With hybrid DFT (HSE06), we obtain for the yttrium gallium aluminum nitride YGa3Al2N6 [P-4m2] a computed energy gap of 2.82 eV.